Calculated properties

formula & space group & case & functional & remark & result \\
\hline
Ta & Im-3m, #229 & in tension along [111], other stresses relaxed & r²SCAN & the structure may change to another form before the highest stress; past the first instability in r2SCAN & transverse strain (perpendicular to the load and to [1-10], at 20% tensile strain) -5.7 % \\
reconstructed NH2-bearing α-cristobalite SiO2(101) carrying 1.2 adsorbed HF per nm² & - & 1.63 nm² cell & r²SCAN+rVV10 & the surface is metastable, as it has a lower form & highest occupied level of the slab's upper half (relative to vacuum) -5.90 eV; lowest unoccupied level of the slab's upper half (relative to vacuum) -0.59 eV \\
CHCCHCHCCH2C* on Ir(100) & - & - & r²SCAN+rVV10//rev-vdW-DF2 & the same calculation in rev-vdW-DF2 missed its lab check & formation energy (against CH4(g) and H2(g)) 5.56 eV \\
AlN & - & N–Zr complex (N(i)–Zr(Al)), in its lowest form at each charge & HSE06 & not checked against measurements & lowest principal value of the elastic dipole (positive if it expands the crystal) (charge -2, Fermi level at the valence band top) 4.1 eV; middle principal value of the elastic dipole (positive if it expands the crystal) (charge -2, Fermi level at the valence band top) 30.9 eV; highest principal value of the elastic dipole (positive if it expands the crystal) (charge -2, Fermi level at the valence band top) 39.0 eV \\
amorphous oxide of Ga and Zn in the atomic ratio 2:1 & - & O atom (neighbours Ga at 1.79 Å (which has 4 O), Ga at 1.82 Å (4 O), Zn at 2.10 Å (5 O); 3.01 Å from the defect) at an O vacancy (charge +2; the missing O was bonded to 3 Ga; nearest metals Ga at 2.0 Å, Ga at 2.5 Å, Ga at 3.1 Å, Ga at 3.5 Å and Ga at 3.5 Å) & HSE06 on r²SCAN geometries & such values missed their lab check; a learned potential made the glass; the sign means little, as η is near 1 & quadrupole coupling C_Q of ¹⁷O 5.36 MHz; field-gradient asymmetry η 0.96 \\
GaP:C (F-43m, N_C = 3.9×10²⁰ cm⁻³, 1.56% of Ga sites) & - & periodic array of neutral dopants, at the undoped r2SCAN lattice, no spin-orbit coupling & TASK on r²SCAN geometries & not checked against measurements & calculated mean energy of the majority-spin impurity band in the gap (above the valence band edge) 1.59 eV; calculated bottom of the majority-spin impurity band in the gap (above the valence band edge) 1.25 eV; calculated top of the majority-spin impurity band in the gap (above the valence band edge) 1.69 eV; filling of the majority-spin impurity band in the gap 64 %; share on C of the majority-spin impurity band in the gap 20 %; share on C's neighbors of the majority-spin impurity band in the gap 35 % \\
hydroxylated α-Al2O3(0001), with 5.1 terminal OH and 5.1 bridging OH per nm² & - & surface O atom (bonded to 3 Al; accepting an H bond from O; 2.4 Å below the adsorbate-free surface's top heavy atom) beside intact adsorbed acetylacetone (enol), coverage 0.73 per nm² & r²SCAN+rVV10 & a bond of the surface opens & shortest bond length O-Al 1.77 Å; longest bond length O-Al 1.91 Å; hydrogen-bond length from H to its acceptor (accepted from O) 1.60 Å \\
amorphous oxide of In and Ga in the atomic ratio 1:1 & - & 13 non-hydroxyl O atoms (those within 4 Å of the defect) at interstitial H (charge -1; as a hydroxyl; nearest metals Ga at 2.4 Å, Ga at 2.6 Å, Ga at 2.6 Å, In at 2.7 Å and In at 3.4 Å) & r²SCAN & not checked against measurements; a learned potential made the glass; metals trap two of the electrons, and in HSE06 such forms are almost never as stable as charge +1; without the cell's charged background, about 0.2 eV higher per unit of positive charge & mean initial-state O 1s binding-energy shift (relative to the same atoms without the defect) 0.05 eV \\
clean wz-ZnO(10-10) surface & - & surface Zn atom (bonded to 3 O, and to C of the adsorbate; level with the adsorbate-free surface's top heavy atom) beside the adsorbed product of the step AlMe3 → AlMe2* + Me*, coverage 0.75 per nm² & r²SCAN+rVV10 & the product may have lower forms & shortest bond length Zn-O 1.93 Å; longest bond length Zn-O 2.02 Å; bond length Zn-C (to the adsorbate) 2.26 Å \\
zinc-blende AlAs & F-43m & Si on Al's site next to a vacancy of Al, in its lowest form at each charge & DD-r²SCAN & not checked against measurements & relaxation volume (charge -2, Fermi level at the valence band top) -14.3 Å³; relaxation volume (charge -2, Fermi level at the conduction band bottom) -8.5 Å³; slope of the formation energy with tensile biaxial strain in the (001) plane (charge -2, Fermi level at the valence band top, minimum over orientations) 60 meV/%; slope of the formation energy with tensile biaxial strain in the (001) plane (charge -2, Fermi level at the valence band top, maximum over orientations) 79 meV/%; slope of the formation energy with tensile strain under uniaxial stress along [110] (charge -2, Fermi level at the valence band top, minimum over orientations) 25 meV/%; slope of the formation energy with tensile strain under uniaxial stress along [110] (charge -2, Fermi level at the valence band top, maximum over orientations) 40 meV/% \\
otherwise H-passivated 3C-SiC(001)-2×1 & - & reaction SiH3* → SiH2* + H* (decomposition of an adsorbed fragment; the group's H moves to a surface Si atom that is bonded to its site) at the two atoms of one dimer (Si-SiH3 and bare Si), 1.52 nm² cell & transition-state theory on r²SCAN+rVV10 & this method missed its lab check on barriers & log10 of the rate constant of crossing the barrier in s⁻¹ (1100 °C) 9.2; log10 of the rate constant of crossing the barrier in s⁻¹ (1350 °C) 9.8; log10 of the rate constant of crossing the barrier in s⁻¹ (1600 °C) 10.3 \\
Si–Si bond scission by HF2⁻ in water for the silicon model cluster SiH2(SiH3)–SiH3 & - & 2 further explicit waters, etchant at 1 mol/L, associative path & r²SCAN-D4/SMD//B3LYP-D4 & this method missed its lab check & Gibbs energy barrier at 25 °C (largest rise from the reactants or any minimum reached first) 97.8 kJ/mol; log10 of the Eyring rate per bond in s⁻¹ (25 °C, 1 mol/L of etchant) -4.3 \\
an O vacancy near the interface of orthorhombic HfO2(100) on amorphous SiO2 & - & 0.6 Å into the amorphous SiO2 from interface 1, at a site bonded to 1 Hf + 1 Si & TASK & one site in one model; shallow levels aren't counted; the carrier is trapped on other atoms nearby & stable charge with the Fermi level at the VBM of orthorhombic HfO2 2 e; stable charge with the Fermi level at the CBM of orthorhombic HfO2 -2 e \\
monoclinic ZrO2 & P21/c & Pt on Zr's site, net spin 0 μB at charge -2 and 1 μB at charge -3 & HISS & one charge is never the lowest (negative U); such values missed their lab check & vertical photoionization energy (electron release from charge -3) 2.10 eV \\
H_i near HfO2/Ga-terminated GaAs(001) & - & 0.7 Å into the amorphous HfO2 from interface 2, the lower cation-terminated (001) face of GaAs against HfO2, bonded to 1 O at charge +1, bonded to 1 O at charge -1 & r²SCAN & one site in one model; the H stays a proton, with its electrons on the stack's own atoms; the same calculation in HSE06 missed its lab check & effective correlation energy U (charge 0) -0.52 eV \\
Zn7MgSe8 & F-43m, #216 & interstitial F atom (F(i)), an ordered alloy & DD-RSH-CAM & - & distance from the F atom to its nearest neighbour, Mg (charge +1) 1.89 Å; distance from the F atom to its nearest neighbour, Mg (charge -1) 1.93 Å \\
Al3InAs4 & P-43m, #215 & Au atom occupying an In lattice site (Au(In)), an ordered alloy & HSE06 & spin-orbit coupling matters here, and is left out; less sure for a partly filled d or f shell & transition level above valence band (-1/-2) 1.11 eV; transition level below conduction band (-1/-2) 1.04 eV \\
clean β-Si3N4(0001) slab & - & Si atom (bonded to 3 C and N; Si-C 1.85 to 1.89 Å, Si-N 1.89 Å) of intact adsorbed SiMe3(NHSiMe3), coverage 0.67 per nm² & r²SCAN ΔSCF on r²SCAN+rVV10 geometries & not checked against measurements; the surface is metastable, as it has a lower form; at best metastable, as a reacted form is lower & core-level Si 2p3/2 binding-energy shift (relative to Si bonded to N and 3 C in gaseous SiMe3(NHSiMe3)) 1.40 eV; initial-state part of the Si 2p3/2 shift (relative to Si bonded to N and 3 C in gaseous SiMe3(NHSiMe3)) 2.52 eV; final-state (screening) part of the Si 2p3/2 shift (relative to Si bonded to N and 3 C in gaseous SiMe3(NHSiMe3)) -1.12 eV \\
near-interface O vacancy in HfO2/SiO2/strained Si0.75Ge0.25(001) (in-plane lattice constant of Si) & - & 2.5 Å into the amorphous SiO2 from interface 1, the upper (001) face of Si0.75Ge0.25 against SiO2, at a site bonded to 2 Si, Fermi level at the VBM of Si0.75Ge0.25, against O2 molecules & r²SCAN & one site in one model; not checked against measurements & formation energy (charge +2) 8.87 eV; formation energy (charge +1) 8.39 eV; formation energy (charge 0) 5.90 eV \\
BN & F-43m, #216 & Cr atom occupying a B lattice site (Cr(B)), charge 0, spin 3/2, about C2v symmetry & DD-PBE0 on HSE06 geometries & - & net spin on all the B atoms 0.18 electrons; net spin on all the Cr atoms 2.64 electrons; net spin on all the N atoms 0.17 electrons \\
layered hexagonal (held flat) GaN with Zn on 16.7% of the cation sites and Hf on 16.7% of the cation sites & - & clamped to the wurtzite phase's (0001) plane at +2% biaxial strain, one quasi-random Ga32Zn8Hf8N48 cell & r²SCAN & not checked against measurements & lattice constant a 3.331 Å; lattice constant c 4.857 Å \\
OH-terminated m-HfO2(-111) (terminal OH: 2.3 nm⁻², bridging OH: 2.3 nm⁻²) & - & O atom (bonded to C, and to Hf of the surface; O-C 1.16 Å, O-surface Hf 2.50 Å) of intact adsorbed Co(CO)3(NO), coverage 0.76 per nm² & PBEsol ΔSCF on r²SCAN+rVV10 geometries & its lab check passed, but had no case like this; a bond of the surface opens & core-level O 1s binding energy (from the vacuum level of the adsorbate-free surface, calibrated to one measured line) 538.33 eV; core-level O 1s binding-energy shift (relative to the substrate's own line) 2.99 eV \\
inward transport of atomic boron at the NiAl (100) facet terminated by aluminum & - & 1.5 B atoms/nm², from its most stable site on the surface to that up to 2.15 Å deep & rev-vdW-DF2 + harmonic transition-state theory & not checked against measurements; the saddle leads to a state with a displaced host atom & log10 of the rate constant in s⁻¹ (200 °C) -9.9; log10 of the rate constant in s⁻¹ (300 °C) -5.9; log10 of the rate constant in s⁻¹ (400 °C) -3.1 \\
hydroxylated tetragonal SrTiO3(001), SrO-ended, with 3.3 OH that bridge two Sr and 3.3 lattice OH per nm² & - & etch step *Sr + *OH + HF(g) + HF(g) → *Sr-F + HF(g) + H2O(g) (HF turning OH into H2O, with a second HF as the proton's relay, with its F going to Sr), 1.21 nm² cell & HSE06-D3(BJ)//r²SCAN+rVV10 & not checked against measurements; the surface is metastable, as it has a lower form & reaction energy (from the separated reactants to the separated products, at the best site found) -0.75 eV \\
polar Pca2₁ phase of ZrO2 with 3.12 cat.% Sr and 6.25 cat.% Ta & - & stress-free, one quasi-random Zr29Ta2SrO64 cell, uniform polarization reversal through the tetragonal structure & r²SCAN+rVV10 & - & volume per cation site (at the transition state) 34.17 Å³; calculated band gap (at the transition state) 4.29 eV \\
cubic Sc2O3 & Ia-3, #206 & interstitial Ru atom (Ru(i)) & G₀W₀@r²SCAN + r²SCAN relaxation energies & a lower state may be missing; less sure for a partly filled d or f shell; an unsure finite-size correction; the host's gap may be too narrow; not converged with the cell's size; not checked against measurements & transition level above valence band (+3/+2) 1.62 eV \\
polar o-phase (Pca21) HfO2(001) with IrAl(110) top and bottom contacts shorted together & - & 8 cation planes thick, CsCl-type IrAl strained to fit the film, abrupt single-domain model, polarization counted from cubic fluorite & RPBE on r²SCAN+rVV10 geometries & the same calculation in r2SCAN+rVV10 missed its lab check; sensitive to the k-mesh; includes any change in the interface's bonding & change in the electron barrier on polarization switching (pointing away from the electrode minus toward it) -0.28 eV \\
Si(111), with one H on each top Si atom, after 7.8 exchanges per nm² of H for F & - & one impact of a neutral 50 eV Ar atom, incident along the normal, aimed at a point 0.1 Å from the highest Si atom, on a line that passes 0.10 Å from F 1.6 Å above the top and 0.10 Å from Si at the top, slab at 0 K, depths below the host's highest atom, negative above it & r²SCAN molecular dynamics & one trajectory, not a mean & gain in potential energy (at 0.8 fs) -0.01 eV; gain in potential energy (at 5 fs) 0.14 eV; gain in potential energy (at 9.2 fs) 2.09 eV; gain in potential energy (at 13.5 fs) 13.15 eV; gain in potential energy (at 17.2 fs) 23.20 eV; gain in potential energy (at 20.7 fs) 24.84 eV \\
bare zinc-blende ZnS(110) & - & surface S atom (bonded to H and 3 Zn; donating an H bond to Br; 0.2 Å below the adsorbate-free surface's top heavy atom) beside reacted HBr (split into Br (on Zn) and H (on S)), coverage 0.82 per nm² & r²SCAN on r²SCAN+rVV10 geometries & other products may be lower & Bader charge of S (ground state) -0.71 e; Bader charge of S (with the core hole, counting its charge) -0.48 e \\
HfZrO4 & Pc & Si on Hf's site next to a vacancy of O, on the O site with 2 Hf + 2 Zr neighbours at a mean 2.19 Å, net spin 1 μB at charge +1 and 0 μB at charge 0, in a metastable form at charge 0 & r²SCAN & one charge is never the lowest (negative U); the host also self-traps holes; such barriers missed their lab check, and real ones can be far lower & classical capture barrier from the configuration-coordinate curves (hole capture at charge 0) 2.11 eV; Marcus capture barrier (hole capture at charge 0) 2.26 eV \\
the reaction MoO2F2* → MoOF2* + O* on Mo(110) precovered with 10.7 F per nm² & - & 1.12 nm² cell & harmonic transition-state theory on optB88-vdW//rev-vdW-DF2 & the same calculation in rev-vdW-DF2 missed its lab check on clean surfaces' barriers; the layer rearranges into a higher form than its reference, and a lower one may exist; the layer has a lower arrangement that the search missed; only an estimate, as no saddle converged; may be too fast, as any rise to the separated fragments isn't counted & log10 of the forward rate constant in s⁻¹ (200 °C) 10.2; log10 of the forward rate constant in s⁻¹ (300 °C) 10.6; log10 of the forward rate constant in s⁻¹ (400 °C) 10.9 \\
InAlP2:O (space group P-4m2) with O substituting 3.12% of P, [O_P] = 6.8×10²⁰ cm⁻³ & - & ordered alloy, periodic array of neutral dopants, at the undoped r2SCAN lattice, no spin-orbit coupling & TASK on r²SCAN geometries & not checked against measurements & share of the conduction band edge on O 0.7 %; spin splitting of the conduction band edge (minority minus majority) 0.027 eV \\